Calculated properties

At the HSE12s level, In substituting for Y (next to 2 B and 4 Se) in Y5BSe4 (space group I4/m) (1 in 15) shows an electronic DOS in a window of about ±0.4 eV centered on the Fermi energy of 0.329 states/eV per atom.
At the r²SCAN level, neutral Va_P (next to 2 Al, 1 Ga and 1 In) in InGaAl2P4 (space group P222_1) (simulation box of 32 atoms) shows a mean outward displacement of first-shell atoms from the defect site of -0.102 angstrom and a maximum host-atom displacement of 0.864 angstrom.